crystal & symmetry & case & method & remark & result \\
\hline
PdSe2 (palladium diselenide) & P-3m1, trigonal & on the lattice of PdTe2 & SCAN+rVV10 & - & N(E) within ~0.2 eV of EF 0.448 states/eV per atom; avg. Fermi velocity vF 4.126 10⁵ m/s \\
MnBeGeSiAs4 & I-4 & - & LAK & - & net magnetic moment μ 0.62 μB per atom \\
Li2GeSe3 & Cc, monoclinic & - & DFT-PBEsol & - & cell volume per atom 23.3 Å^3/atom \\
Mg2Pb2SeTe3 & P-4m2 & - & r2SCAN+rVV10 & - & CBM effective mass 0.64 m_e \\
Ru2VZr & P4/mmm, tetragonal & - & AM05 & doubtful: it includes the strain energy of another functional's geometry & mixing energy relative to VRu and ZrRu in the Pm-3m structure 114.6 meV atom⁻¹ \\
V4Ge3Sn & R3m, rhombohedral & - & hybrid DFT (HSE06) & - & computed energy band gap 0.00 eV \\
MgBa4Se5 & R-3m, rhombohedral & - & DFT-PBEsol & - & ΔEf -1.85 eV per atom \\
SnSrK2S4 & I-42m, tetragonal & -1.5% biaxial strain in the (001) plane & DFT (r2SCAN) & - & static k value 9.1 \\